Simulation summary

LuNiSiN (P4/nmm)
functional: SevenNet-l3i5 (machine-learned potential)
single-crystal elastic constant C44: 36.43 GPa
Poisson's ratio from the Hill-averaged bulk and shear moduli: 0.397
polycrystalline P-wave velocity: 4.926 km/s
S-wave velocity of the polycrystalline material: 2.039 km/s
elastic-constant Debye temperature TD: 287.2 K

Cs3O4F (I4/mmm, tetragonal)
functional: SevenNet-l3i5 (machine-learned potential)
single-crystal elastic constant C44: 5.18 GPa
Poisson's ratio from the Hill-averaged bulk and shear moduli: 0.272
polycrystalline P-wave velocity: 2.580 km/s
S-wave velocity of the polycrystalline material: 1.444 km/s
elastic-constant Debye temperature TD: 161.4 K

strontium aluminum hafnium oxide SrAl2HfO6 (R3, rhombohedral)
functional: MACE-MPA-0 (machine-learned potential)
single-crystal elastic constant C44: 68.80 GPa
Poisson's ratio from the Hill-averaged bulk and shear moduli: 0.262
polycrystalline P-wave velocity: 6.529 km/s
S-wave velocity of the polycrystalline material: 3.707 km/s
elastic-constant Debye temperature TD: 553.2 K

magnesium lanthanum palladium silicide MgLaPdSi2 (I-4m2, tetragonal)
functional: MACE-MPA-0 (machine-learned potential)
single-crystal elastic constant C44: 64.43 GPa
Poisson's ratio from the Hill-averaged bulk and shear moduli: 0.255
polycrystalline P-wave velocity: 5.506 km/s
S-wave velocity of the polycrystalline material: 3.156 km/s
elastic-constant Debye temperature TD: 388.1 K

TiRu3 (Pm-3m)
functional: DFT (PBEsol)
single-crystal elastic constant C44: 152.9 GPa
Poisson's ratio from the Hill-averaged bulk and shear moduli: 0.313
polycrystalline P-wave velocity: 6.395 km/s
S-wave velocity of the polycrystalline material: 3.336 km/s
elastic-constant Debye temperature TD: 463.6 K

TeAsCl (P63mc)
functional: PET-MAD-S 1.6+D3(BJ) (machine-learned potential)
single-crystal elastic constant C44: 17.66 GPa
Poisson's ratio from the Hill-averaged bulk and shear moduli: 0.235

Mn4BC (I422, tetragonal)
functional: SevenNet-l3i5 (machine-learned potential)
single-crystal elastic constant C44: 74.39 GPa
Poisson's ratio from the Hill-averaged bulk and shear moduli: 0.311
polycrystalline P-wave velocity: 6.665 km/s
S-wave velocity of the polycrystalline material: 3.487 km/s
elastic-constant Debye temperature TD: 564.4 K

intermetallic Ba4AuZn (P4/mmm, tetragonal)
functional: PET-OMat-S (machine-learned potential)
single-crystal elastic constant C44: 7.14 GPa
Poisson's ratio from the Hill-averaged bulk and shear moduli: 0.260
polycrystalline P-wave velocity: 2.307 km/s
S-wave velocity of the polycrystalline material: 1.313 km/s
elastic-constant Debye temperature TD: 123.9 K